Compound, Method, Calculated density [g/cm³], Energy relative to the most stable decomposition products [meV atom⁻¹], Cohesive energy of the solid [eV per atom], Electronic density of states at the Fermi level N(EF) [per eV per atom], observed
pyrite copper disulfide, r²SCAN, 4.38, 10, 3.45, 0.48, density 4.24 g/cm³ (pyrite type)